a-Ga-Zn-O (cation ratio Ga:Zn = 5:1), O atom (neighbours Ga at 1.83 Å (which has 4 O), Ga at 1.85 Å (4 O), Zn at 2.04 Å (4 O)), defect-free, quenched sample 2, 1 eV broadening, energy scale calibrated to ZnO's measured peak by LAK with a full core hole on r2SCAN geometries (remark: such values missed their lab check; a learned potential made the glass) -> O K-edge absorption onset at a cross section of 0.25 Mb 532.44 eV, intensity-weighted mean energy of the O K-edge absorption (528–548 eV) 538.78 eV, oxygen K-edge absorption peak energy (1st of 2 peaks) 535.1 eV, position of the 2nd of 2 oxygen K-edge absorption peaks 544.6 eV
amorphous In-Zn oxide (In:Zn = 1:2), O atom (neighbours Zn at 1.93 Å (which has 4 O), Zn at 1.98 Å (4 O), In at 2.02 Å (5 O), Zn at 2.18 Å (5 O)), defect-free, quenched sample 5, 1 eV broadening, energy scale calibrated to ZnO's measured peak by r2SCAN with a full core hole (remark: such values missed their lab check; a learned potential made the glass) -> O K-edge absorption onset at a cross section of 0.25 Mb 531.63 eV, intensity-weighted mean energy of the O K-edge absorption (528–548 eV) 538.70 eV, oxygen K-edge absorption peak energy (1st of 2 peaks) 534.3 eV, position of the 2nd of 2 oxygen K-edge absorption peaks 537.9 eV
amorphous InGaZnO4 of low density (5.24 g/cm³), O atom (of a hydroxyl; neighbours Zn at 2.12 Å (which has 4 O), In at 2.29 Å (5 O), In at 2.60 Å (6 O); H at 0.986 Å; 0.99 Å from the defect) at interstitial H (charge +1; as a hydroxyl; nearest metals Zn at 2.6 Å, Zn at 2.6 Å, In at 2.8 Å, In at 2.9 Å and Ga at 3.2 Å), 1 eV broadening, energy scale calibrated to ZnO's measured peak by r2SCAN with a full core hole (remark: such values missed their lab check; a learned potential made the glass) -> O K-edge absorption onset at a cross section of 0.25 Mb 532.87 eV, intensity-weighted mean energy of the O K-edge absorption (528–548 eV) 538.92 eV, oxygen K-edge absorption peak energy (1st of 2 peaks) 536.5 eV, position of the 2nd of 2 oxygen K-edge absorption peaks 539.1 eV
amorphous In-Zn oxide (In:Zn = 2:1), O atom (neighbours In at 2.11 Å (which has 6 O), In at 2.11 Å (5 O), In at 2.20 Å (6 O)), defect-free, quenched sample 4, 1 eV broadening, energy scale calibrated to ZnO's measured peak by r2SCAN with a full core hole (remark: such values missed their lab check; a learned potential made the glass) -> O K-edge absorption onset at a cross section of 0.25 Mb 531.59 eV, intensity-weighted mean energy of the O K-edge absorption (528–548 eV) 538.10 eV, oxygen K-edge absorption peak energy (1st of 2 peaks) 533.4 eV, position of the 2nd of 2 oxygen K-edge absorption peaks 537.1 eV
amorphous indium gallium zinc oxide with an atomic ratio of In:Ga:Zn = 4:2:3, O atom (neighbours Zn at 1.96 Å (which has 4 O), In at 2.02 Å (5 O), In at 2.08 Å (5 O)), defect-free, quenched sample 5, 1 eV broadening, energy scale calibrated to ZnO's measured peak by r2SCAN with a full core hole (remark: such values missed their lab check; a learned potential made the glass) -> O K-edge absorption onset at a cross section of 0.25 Mb 530.87 eV, intensity-weighted mean energy of the O K-edge absorption (528–548 eV) 538.49 eV, oxygen K-edge absorption peak energy (1st of 4 peaks) 532.8 eV, position of the 2nd of 4 oxygen K-edge absorption peaks 534.9 eV, E_peak (O K-edge absorption, peak 3 of 4) 537.3 eV, photon energy of the 4th of 4 absorption maxima at the oxygen K edge 540.5 eV
amorphous indium gallium zinc oxide with an atomic ratio of In:Ga:Zn = 5:1:6, O atom (neighbours Zn at 2.00 Å (which has 4 O), Zn at 2.02 Å (4 O), In at 2.20 Å (6 O), In at 2.50 Å (5 O)), defect-free, quenched sample 6, 1 eV broadening, energy scale calibrated to ZnO's measured peak by LAK with a full core hole on r2SCAN geometries (remark: such values missed their lab check; a learned potential made the glass) -> O K-edge absorption onset at a cross section of 0.25 Mb 531.51 eV, intensity-weighted mean energy of the O K-edge absorption (528–548 eV) 537.92 eV, oxygen K-edge absorption peak energy (1st of 2 peaks) 534.3 eV, position of the 2nd of 2 oxygen K-edge absorption peaks 545.3 eV
amorphous Ga-Zn oxide (Ga:Zn = 2:1), O atom (of a hydroxyl; neighbours Ga at 1.94 Å (which has 4 O), Zn at 2.11 Å (4 O), Zn at 2.14 Å (4 O); H at 0.974 Å; 0.97 Å from the defect) at interstitial H (charge +1; as a hydroxyl; nearest metals Ga at 2.4 Å, Zn at 2.5 Å, Zn at 2.6 Å, Ga at 2.8 Å and Ga at 3.1 Å), 1 eV broadening, energy scale calibrated to ZnO's measured peak by r2SCAN with half a core hole (remark: such values missed their lab check; a learned potential made the glass) -> O K-edge absorption onset at a cross section of 0.25 Mb 534.67 eV, intensity-weighted mean energy of the O K-edge absorption (528–548 eV) 540.06 eV, oxygen K-shell absorption peak energy E_p (only peak) 539.0 eV
amorphous In-Ga-Zn oxide (In:Ga:Zn = 3:1:1), O atom (neighbours Zn at 2.01 Å (which has 4 O), In at 2.12 Å (5 O), In at 2.15 Å (5 O), In at 2.18 Å (5 O)), defect-free, quenched sample 6, 1 eV broadening, energy scale calibrated to ZnO's measured peak by r2SCAN with a full core hole (remark: such values missed their lab check; a learned potential made the glass) -> O K-edge absorption onset at a cross section of 0.25 Mb 532.11 eV, intensity-weighted mean energy of the O K-edge absorption (528–548 eV) 538.42 eV, oxygen K-edge absorption peak energy (1st of 2 peaks) 534.1 eV, position of the 2nd of 2 oxygen K-edge absorption peaks 538.7 eV
amorphous In-Zn oxide (In:Zn = 1:5), O atom (neighbours Zn at 1.94 Å (which has 4 O), Zn at 1.95 Å (4 O), Zn at 2.02 Å (4 O), In at 2.23 Å (6 O); 3.99 Å from the defect) at an O vacancy (charge 0; the missing O was bonded to 2 In and 2 Zn; nearest metals In at 1.2 Å, Zn at 2.0 Å, In at 2.5 Å, Zn at 2.7 Å and Zn at 3.6 Å), 1 eV broadening, energy scale calibrated to ZnO's measured peak by LAK with a full core hole on r2SCAN geometries (remark: such values missed their lab check; a learned potential made the glass) -> O K-edge absorption onset at a cross section of 0.25 Mb 532.08 eV, intensity-weighted mean energy of the O K-edge absorption (528–548 eV) 538.41 eV, oxygen K-edge absorption peak energy (1st of 3 peaks) 534.8 eV, position of the 2nd of 3 oxygen K-edge absorption peaks 537.3 eV, E_peak (O K-edge absorption, peak 3 of 3) 544.5 eV
a-In-Ga-O (cation ratio In:Ga = 2:1), O atom (of a hydroxyl; neighbours Ga at 1.95 Å (which has 5 O), Ga at 2.03 Å (6 O), In at 2.32 Å (5 O); H at 0.994 Å; 0.99 Å from the defect) at interstitial H (charge +1; as a hydroxyl; nearest metals Ga at 2.5 Å, Ga at 2.6 Å, Ga at 2.6 Å, In at 2.8 Å and In at 2.9 Å), 1 eV broadening, energy scale calibrated to ZnO's measured peak by r2SCAN with half a core hole (remark: such values missed their lab check; a learned potential made the glass) -> O K-edge absorption onset at a cross section of 0.25 Mb 534.42 eV, intensity-weighted mean energy of the O K-edge absorption (528–548 eV) 540.67 eV, oxygen K-edge absorption peak energy (1st of 3 peaks) 536.5 eV, position of the 2nd of 3 oxygen K-edge absorption peaks 540.3 eV, E_peak (O K-edge absorption, peak 3 of 3) 542.0 eV
a-In-Ga-O (cation ratio In:Ga = 1:5), O atom (neighbours Ga at 1.84 Å (which has 4 O), Ga at 1.85 Å (5 O), Ga at 1.95 Å (5 O)), defect-free, quenched sample 2, 1 eV broadening, energy scale calibrated to ZnO's measured peak by r2SCAN with a full core hole (remark: such values missed their lab check; a learned potential made the glass) -> O K-edge absorption onset at a cross section of 0.25 Mb 532.98 eV, intensity-weighted mean energy of the O K-edge absorption (528–548 eV) 538.99 eV, oxygen K-edge absorption peak energy (1st of 3 peaks) 534.8 eV, position of the 2nd of 3 oxygen K-edge absorption peaks 537.4 eV, E_peak (O K-edge absorption, peak 3 of 3) 542.0 eV
amorphous indium gallium zinc oxide with an atomic ratio of In:Ga:Zn = 4:1:1, O atom (of a hydroxyl; neighbours Ga at 2.12 Å (which has 5 O), In at 2.19 Å (6 O), In at 2.29 Å (6 O); H at 0.986 Å; 0.99 Å from the defect) at interstitial H (charge +1; as a hydroxyl; nearest metals Ga at 2.7 Å, Ga at 2.7 Å, In at 2.8 Å, In at 2.8 Å and In at 3.0 Å), 1 eV broadening, energy scale calibrated to ZnO's measured peak by r2SCAN with half a core hole (remark: such values missed their lab check; a learned potential made the glass) -> O K-edge absorption onset at a cross section of 0.25 Mb 533.29 eV, intensity-weighted mean energy of the O K-edge absorption (528–548 eV) 540.24 eV, oxygen K-edge absorption peak energy (1st of 3 peaks) 534.8 eV, position of the 2nd of 3 oxygen K-edge absorption peaks 539.8 eV, E_peak (O K-edge absorption, peak 3 of 3) 541.8 eV
amorphous Ga-Zn oxide (Ga:Zn = 1:5), O atom (neighbours Zn at 1.92 Å (which has 4 O), Ga at 1.96 Å (5 O), Zn at 2.05 Å (4 O), Zn at 2.11 Å (4 O)), defect-free, quenched sample 6, 1 eV broadening, energy scale calibrated to ZnO's measured peak by LAK with a full core hole on r2SCAN geometries (remark: such values missed their lab check; a learned potential made the glass) -> O K-edge absorption onset at a cross section of 0.25 Mb 532.30 eV, intensity-weighted mean energy of the O K-edge absorption (528–548 eV) 538.55 eV, oxygen K-edge absorption peak energy (1st of 4 peaks) 535.7 eV, position of the 2nd of 4 oxygen K-edge absorption peaks 540.1 eV, E_peak (O K-edge absorption, peak 3 of 4) 543.6 eV, photon energy of the 4th of 4 absorption maxima at the oxygen K edge 546.5 eV
amorphous indium gallium zinc oxide with an atomic ratio of In:Ga:Zn = 2:3:1, O atom (neighbours Ga at 1.81 Å (which has 4 O), Zn at 1.90 Å (4 O), Zn at 2.00 Å (3 O); 3.02 Å from the defect) at an O vacancy (charge 0; the missing O was bonded to 2 In, 1 Ga and 1 Zn; nearest metals Zn at 1.4 Å, In at 1.8 Å, In at 2.3 Å, Ga at 2.7 Å and Ga at 3.8 Å), 1 eV broadening, energy scale calibrated to ZnO's measured peak by LAK with a full core hole on r2SCAN geometries (remark: such values missed their lab check; a learned potential made the glass) -> O K-edge absorption onset at a cross section of 0.25 Mb 532.11 eV, intensity-weighted mean energy of the O K-edge absorption (528–548 eV) 538.60 eV, oxygen K-edge absorption peak energy (1st of 3 peaks) 535.5 eV, position of the 2nd of 3 oxygen K-edge absorption peaks 540.7 eV, E_peak (O K-edge absorption, peak 3 of 3) 545.7 eV
amorphous In-Ga oxide (In:Ga = 1:2), O atom (neighbours Ga at 1.86 Å (which has 4 O), Ga at 1.87 Å (3 O), In at 2.27 Å (6 O); 2.2 Å from the defect) at an O vacancy (charge 0; the missing O was bonded to 1 In and 2 Ga; nearest metals Ga at 1.2 Å, In at 2.2 Å, Ga at 2.6 Å, Ga at 2.8 Å and Ga at 3.5 Å), 1 eV broadening, energy scale calibrated to ZnO's measured peak by r2SCAN with a full core hole (remark: such values missed their lab check; a learned potential made the glass) -> O K-edge absorption onset at a cross section of 0.25 Mb 531.87 eV, intensity-weighted mean energy of the O K-edge absorption (528–548 eV) 538.39 eV, oxygen K-edge absorption peak energy (1st of 3 peaks) 533.3 eV, position of the 2nd of 3 oxygen K-edge absorption peaks 535.3 eV, E_peak (O K-edge absorption, peak 3 of 3) 539.4 eV
a-In-Zn-O (cation ratio In:Zn = 5:1), O atom (of a hydroxyl; neighbours Zn at 2.04 Å (which has 4 O), In at 2.25 Å (6 O), In at 2.37 Å (6 O); H at 0.969 Å; 0.97 Å from the defect) at interstitial H (charge +1; as a hydroxyl; nearest metals Zn at 2.3 Å, Zn at 2.3 Å, In at 2.5 Å, In at 2.6 Å and In at 2.7 Å), 1 eV broadening, energy scale calibrated to ZnO's measured peak by r2SCAN with half a core hole (remark: such values missed their lab check; a learned potential made the glass) -> O K-edge absorption onset at a cross section of 0.25 Mb 533.87 eV, intensity-weighted mean energy of the O K-edge absorption (528–548 eV) 539.68 eV, oxygen K-edge absorption peak energy (1st of 3 peaks) 536.0 eV, position of the 2nd of 3 oxygen K-edge absorption peaks 539.4 eV, E_peak (O K-edge absorption, peak 3 of 3) 546.9 eV